Relaxed structures from a DFT study of interstitial Au in Al8SbAs7 (F-43m)

They can include metastable forms and reference structures, such as a clean host or a free molecule. Learned potentials proposed many of the starting structures, and made any amorphous part.

A periodic cell (Al32As28AuSb4, charge +3), relaxed in HSE06:
65
Lattice="0 11.485 0 -11.485 0 0 0 0 11.485" pbc="T T T"
As -2.848 2.852 0.027
As -8.55 8.553 0.043
Al -4.384 1.465 1.399
Al -1.486 4.409 1.412
Al -10.078 7.17 1.425
Al -7.153 10.071 1.42
Al -7.255 4.263 1.463
Al -4.292 7.256 1.485
Al -1.559 9.873 1.471
Al -9.884 1.609 1.554
Au -0.787 0.857 2.009
As -5.771 2.9 2.845
As -8.594 5.785 2.84
As -8.634 11.474 2.847
As -2.925 5.78 2.862
As -5.764 8.633 2.87
As -0.007 8.61 2.854
As -3.031 11.473 2.896
As -0.092 3.085 3.023
Al -7.216 1.495 4.218
Al -1.501 7.239 4.222
Al -9.779 4.288 4.326
Al -4.37 4.356 4.284
Al -7.18 7.194 4.309
Al -4.249 9.869 4.343
Al -10.101 10.076 4.292
Al -1.498 1.493 4.489
Sb -0.024 5.709 5.696
As -5.768 5.766 5.74
As -8.643 8.638 5.689
Sb -5.743 11.474 5.703
As -0.018 0.011 5.756
As -8.557 2.821 5.791
As -2.979 2.933 5.762
As -2.829 8.562 5.798
Al -10.073 1.429 7.176
Al -4.306 1.512 7.244
Al -7.149 4.324 7.189
Al -1.513 4.256 7.233
Al -4.328 7.158 7.186
Al -9.949 7.25 7.21
Al -7.237 9.98 7.192
Al -1.439 10.075 7.18
As -8.581 0.022 8.561
As -2.918 -0.001 8.576
As -5.76 2.889 8.639
As -0.002 2.89 8.579
As -8.628 5.737 8.593
As -2.872 5.756 8.612
As -5.758 8.615 8.584
As -0.015 8.622 8.61
Al -1.534 1.539 9.908
Al -9.759 9.878 9.919
Al -7.188 1.436 10.043
Al -4.21 4.235 9.994
Al -10.103 4.348 10.02
Al -7.206 7.211 9.969
Al -1.437 7.177 10.046
Al -4.364 10.08 10.012
Sb -0.068 11.278 11.175
As -8.659 2.902 11.423
As -2.951 8.602 11.41
As -5.77 0.015 11.46
Sb -5.729 5.718 11.456
As -0.015 5.767 11.472

A periodic cell (Al32As28AuSb4, charge +1), relaxed in DD-RSH-CAM:
65
Lattice="0 11.485 0 -11.485 0 0 0 0 11.485" pbc="T T T"
As -2.917 2.894 0.051
As -8.681 8.662 0.054
Al -4.313 1.369 1.441
Al -7.325 4.188 1.433
Al -1.39 4.294 1.428
Al -4.19 7.326 1.417
Al -9.997 1.47 1.497
Al -10.076 7.154 1.45
Al -1.475 9.983 1.495
Al -7.176 10.056 1.45
Au -5.025 4.992 2.235
As -5.734 8.602 2.849
As -11.479 2.85 2.873
As -8.62 5.72 2.854
As -2.712 5.797 2.901
As -11.484 8.607 2.884
As -8.637 11.459 2.884
As -2.859 11.46 2.874
As -5.795 2.678 2.956
Al -10.014 4.253 4.247
Al -4.271 9.994 4.243
Al -1.401 1.383 4.297
Al -7.151 7.135 4.287
Al -10.052 10.023 4.324
Al -7.385 1.451 4.366
Al -1.489 7.347 4.358
Al -4.256 4.22 4.505
Sb -0.017 5.746 5.738
As -8.593 8.576 5.712
Sb -5.762 11.48 5.738
As -2.798 2.787 5.792
As -8.68 2.906 5.81
As -5.742 5.722 5.78
As -2.927 8.658 5.807
As -11.476 11.458 5.753
Al -10.086 1.413 7.208
Al -4.263 1.459 7.248
Al -7.183 4.309 7.209
Al -9.993 7.228 7.217
Al -4.327 7.159 7.208
Al -7.246 9.969 7.219
Al -1.439 10.067 7.204
Al -1.468 4.243 7.253
As -2.88 0 8.637
As -5.75 2.85 8.609
As -0.01 2.86 8.644
As -8.635 5.742 8.62
As -2.861 5.734 8.607
As -11.481 8.608 8.599
As -5.757 8.611 8.62
As -8.618 11.466 8.602
Al -7.166 1.389 10.031
Al -1.538 1.518 10.024
Al -4.248 4.233 9.962
Al -10.06 4.303 10.049
Al -1.405 7.152 10.027
Al -7.381 7.357 9.962
Al -10.029 10.013 9.99
Al -4.323 10.048 10.044
Sb -5.795 5.827 11.301
As -8.636 2.81 11.431
As -2.812 8.643 11.417
Sb -0.028 0.02 11.482
As -11.474 5.732 11.477
As -5.748 11.459 11.482

A periodic cell (Al32As28AuSb4, charge -1), relaxed in DD-RSH-CAM:
65
Lattice="0 11.485 0 -11.485 0 0 0 0 11.485" pbc="T T T"
Al -4.325 1.394 1.381
Al -1.429 4.291 1.425
Al -10.041 7.161 1.419
Al -7.179 10.024 1.415
Al -9.928 1.469 1.474
Al -7.281 4.247 1.467
Al -4.249 7.275 1.473
Al -1.47 9.922 1.467
As -5.838 2.868 2.845
As -2.849 11.364 2.846
Au -2.889 2.819 2.887
As -11.355 2.851 2.865
As -8.603 5.768 2.857
As -2.866 5.847 2.864
As -11.435 8.599 2.857
As -5.766 8.606 2.854
As -8.596 11.437 2.854
Al -7.266 1.478 4.237
Al -9.927 4.241 4.246
Al -1.476 7.275 4.246
Al -4.241 9.936 4.238
Al -1.385 1.394 4.323
Al -4.319 4.328 4.316
Al -7.174 7.175 4.299
Al -10.026 10.026 4.299
Sb -5.716 0.002 5.711
Sb -11.481 5.722 5.717
As -5.753 5.755 5.75
As -8.6 8.601 5.734
As -8.596 2.86 5.764
As -2.847 2.868 5.835
As -2.857 8.607 5.764
As -11.444 11.445 5.753
Al -10.027 1.415 7.172
Al -7.176 4.3 7.174
Al -9.987 7.215 7.218
Al -4.302 7.174 7.171
Al -7.214 9.988 7.211
Al -1.417 10.025 7.176
Al -4.241 1.477 7.261
Al -1.468 4.249 7.275
As -11.437 2.857 8.6
As -5.764 2.86 8.593
As -8.608 5.73 8.605
As -2.86 5.766 8.601
As -11.472 8.594 8.606
As -5.735 8.601 8.597
As -2.857 11.439 8.593
As -8.601 11.466 8.598
Al -1.476 1.468 9.928
Al -4.25 4.242 9.927
Al -7.175 1.415 10.024
Al -10.042 4.295 10.038
Al -7.221 7.215 9.984
Al -1.422 7.16 10.039
Al -9.988 9.981 9.985
Al -4.302 10.027 10.023
As -8.603 2.857 11.431
As -2.868 2.851 11.353
As -2.86 8.599 11.431
As -5.756 11.445 11.442
As -11.473 5.729 11.47
Sb -5.721 5.722 11.479
As -8.608 8.594 11.469
Sb -11.481 11.482 11.479

A periodic cell (Al32As28AuSb4, net moment 1 μB), relaxed in DD-RSH-CAM with forces of up to 0.11 eV/Å left:
65
Lattice="0 11.485 0 -11.485 0 0 0 0 11.485" pbc="T T T"
As -2.888 2.869 0.038
As -8.65 8.631 0.042
Al -4.318 1.394 1.441
Al -7.333 4.184 1.429
Al -1.415 4.3 1.436
Al -10.101 7.163 1.441
Al -4.205 7.319 1.436
Al -7.186 10.082 1.44
Al -10.003 1.474 1.503
Al -1.49 9.984 1.503
Au -5.455 5.425 2.612
As -8.682 5.714 2.84
As -5.731 8.675 2.844
As -5.766 2.754 2.906
As -0.01 2.85 2.869
As -2.774 5.754 2.893
As -0.002 8.619 2.882
As -8.638 11.47 2.883
As -2.861 11.48 2.871
Al -7.086 7.069 4.222
Al -1.397 1.381 4.302
Al -7.307 1.468 4.3
Al -10.023 4.234 4.253
Al -1.491 7.285 4.297
Al -10.036 10.014 4.324
Al -4.248 10.006 4.255
Al -4.255 4.233 4.46
As -8.561 8.553 5.68
As -11.467 11.451 5.749
As -2.802 2.79 5.784
As -8.64 2.888 5.781
As -5.723 5.714 5.832
Sb -0.012 5.742 5.752
As -2.903 8.623 5.785
Sb -5.753 11.479 5.752
Al -10.067 1.413 7.187
Al -7.183 4.303 7.223
Al -9.968 7.239 7.209
Al -4.32 7.164 7.23
Al -7.252 9.951 7.213
Al -1.432 10.048 7.188
Al -4.255 1.467 7.259
Al -1.478 4.236 7.26
As -5.747 2.848 8.623
As 0.001 2.852 8.628
As -8.638 5.737 8.62
As -2.859 5.734 8.622
As -11.475 8.602 8.594
As -5.75 8.621 8.625
As -8.619 11.459 8.593
As -2.872 11.469 8.626
Al -7.171 1.383 10.024
Al -1.519 1.498 10.005
Al -4.232 4.217 9.977
Al -10.071 4.302 10.043
Al -1.404 7.151 10.027
Al -7.319 7.298 9.97
Al -10.005 9.985 9.986
Al -4.324 10.053 10.046
As -8.652 2.802 11.416
Sb -5.772 5.769 11.353
As -2.82 8.637 11.42
As -0.004 5.728 11.475
As -5.743 11.475 11.477
Sb -0.014 11.483 11.482

A periodic cell (Al32As28AuSb4, charge +3), relaxed in DD-RSH-CAM:
65
Lattice="0 11.485 0 -11.485 0 0 0 0 11.485" pbc="T T T"
As -2.844 2.848 0.032
As -8.55 8.551 0.043
Al -4.382 1.46 1.404
Al -1.481 4.407 1.415
Al -10.079 7.172 1.425
Al -7.155 10.072 1.42
Al -9.884 1.613 1.546
Al -7.256 4.263 1.464
Al -4.291 7.258 1.486
Al -1.564 9.877 1.468
Au -0.786 0.857 2.01
As -5.771 2.9 2.845
As -8.595 5.786 2.839
As -8.637 11.475 2.844
As -2.925 5.779 2.862
As -5.767 8.632 2.869
As -0.01 8.613 2.851
As -3.033 11.47 2.904
As -0.084 3.085 3.023
Al -7.218 1.496 4.217
Al -1.501 7.242 4.221
Al -9.779 4.289 4.327
Al -4.372 4.357 4.284
Al -7.182 7.193 4.308
Al -4.249 9.867 4.343
Al -10.103 10.077 4.291
Al -1.503 1.495 4.487
Sb -0.026 5.71 5.696
As -5.769 5.768 5.74
As -8.645 8.64 5.687
Sb -5.745 11.473 5.702
As -0.02 0.013 5.754
As -8.556 2.822 5.793
As -2.98 2.936 5.762
As -2.83 8.561 5.799
Al -10.074 1.429 7.175
Al -4.304 1.513 7.245
Al -7.148 4.324 7.19
Al -1.514 4.256 7.235
Al -4.329 7.157 7.187
Al -9.948 7.253 7.211
Al -7.239 9.98 7.192
Al -1.438 10.075 7.179
As -8.582 0.022 8.561
As -2.917 -0.001 8.577
As -5.759 2.889 8.641
As -0.002 2.89 8.579
As -8.628 5.736 8.592
As -2.872 5.755 8.614
As -5.758 8.616 8.583
As -0.016 8.621 8.608
Al -1.528 1.536 9.912
Al -9.759 9.876 9.917
Al -7.187 1.435 10.043
Al -4.204 4.23 9.997
Al -10.103 4.348 10.019
Al -7.205 7.211 9.969
Al -1.437 7.177 10.047
Al -4.365 10.079 10.012
Sb -0.059 11.278 11.178
As -8.655 2.906 11.418
As -2.953 8.601 11.408
As -5.769 0.015 11.461
Sb -5.728 5.715 11.455
As -0.015 5.768 11.472

A periodic cell (Al32As28AuSb4, net moment 1 μB), relaxed in HSE06:
65
Lattice="0 11.485 0 -11.485 0 0 0 0 11.485" pbc="T T T"
Al -4.309 1.429 1.393
Al -1.443 4.343 1.383
Al -10.044 7.165 1.414
Al -7.203 10.058 1.385
Al -9.975 1.488 1.461
Al -7.219 4.23 1.494
Al -4.251 7.222 1.467
Al -1.444 9.925 1.464
As -2.838 11.466 2.746
As -8.606 0 2.842
As -11.445 2.934 2.794
As -8.601 5.741 2.848
As -2.872 5.737 2.843
As -5.805 8.58 2.803
As -5.708 2.858 2.869
As -11.448 8.589 2.886
Al -7.247 1.506 4.22
Al -1.287 1.481 4.243
Al -9.976 4.269 4.239
Al -1.484 7.197 4.235
Al -4.314 9.9 4.188
Al -4.309 4.332 4.298
Al -7.185 7.157 4.301
Al -9.999 10.041 4.302
Au -3.146 0.296 5.421
As -11.383 0.012 5.713
As -8.606 2.885 5.726
As -2.84 2.978 5.747
Sb -11.474 5.731 5.739
As -5.751 5.741 5.724
As -2.899 8.538 5.705
As -8.605 8.586 5.734
Sb -5.878 11.445 5.766
Al -1.53 10.148 7.065
Al -9.999 1.423 7.169
Al -7.202 4.341 7.153
Al -4.304 7.129 7.167
Al -10.022 7.254 7.234
Al -4.312 1.538 7.309
Al -1.444 4.261 7.284
Al -7.261 9.91 7.299
As -0.06 8.672 8.537
As -11.447 2.841 8.621
As -5.803 2.923 8.631
As -2.858 5.743 8.621
As -8.633 5.755 8.601
As -5.704 8.581 8.63
As -8.603 11.476 8.625
As -2.9 0.022 8.672
Al -1.483 1.49 10.012
Al -10.044 4.311 10.046
Al -4.25 4.26 9.989
Al -7.24 7.223 9.987
Al -1.417 7.198 10.013
Al -10.025 9.979 9.956
Al -7.182 1.424 10.054
Al -4.304 10.043 10.079
As -11.479 5.762 11.45
As -5.749 0 11.47
As -8.602 2.876 11.469
As -2.87 2.883 11.473
Sb -5.749 5.733 11.478
As -8.633 8.612 11.454
As -2.86 8.59 11.469
Sb -11.473 11.473 11.482

A periodic cell (Al32As28AuSb4, net moment 1 μB), relaxed in DD-RSH-CAM:
65
Lattice="0 11.485 0 -11.485 0 0 0 0 11.485" pbc="T T T"
Al -4.308 1.429 1.393
Al -1.444 4.343 1.383
Al -10.044 7.165 1.414
Al -7.204 10.059 1.384
Al -9.975 1.488 1.46
Al -7.219 4.229 1.494
Al -4.251 7.222 1.466
Al -1.447 9.928 1.464
As -2.839 11.467 2.749
As -8.607 0 2.842
As -11.445 2.936 2.793
As -8.601 5.742 2.848
As -2.872 5.738 2.843
As -5.807 8.578 2.801
As -5.707 2.857 2.869
As -11.449 8.591 2.884
Al -7.247 1.506 4.22
Al -1.292 1.486 4.239
Al -9.976 4.269 4.239
Al -1.485 7.2 4.235
Al -4.319 9.902 4.184
Al -4.308 4.332 4.299
Al -7.187 7.156 4.301
Al -10.002 10.043 4.302
Au -3.129 0.276 5.44
As -11.391 0.012 5.713
As -8.607 2.885 5.726
As -2.841 2.974 5.747
Sb -11.475 5.732 5.738
As -5.751 5.742 5.723
As -2.897 8.545 5.706
As -8.606 8.588 5.732
Sb -5.875 11.446 5.766
Al -1.514 10.132 7.081
Al -10.001 1.423 7.167
Al -7.203 4.342 7.152
Al -4.304 7.132 7.165
Al -10.018 7.251 7.233
Al -4.317 1.543 7.307
Al -1.447 4.261 7.282
Al -7.262 9.912 7.297
As -0.052 8.664 8.545
As -11.448 2.842 8.619
As -5.805 2.926 8.633
As -2.858 5.744 8.62
As -8.631 5.754 8.601
As -5.704 8.582 8.628
As -8.604 11.478 8.623
As -2.899 0.022 8.664
Al -1.484 1.49 10.009
Al -10.045 4.31 10.046
Al -4.25 4.261 9.989
Al -7.24 7.224 9.986
Al -1.42 7.195 10.017
Al -10.021 9.98 9.958
Al -7.183 1.424 10.055
Al -4.304 10.044 10.076
As -5.749 0 11.47
As -8.602 2.876 11.468
As -2.87 2.883 11.472
Sb -5.75 5.733 11.478
As -11.478 5.761 11.45
As -8.632 8.612 11.455
As -2.861 8.591 11.468
Sb -11.474 11.474 11.481
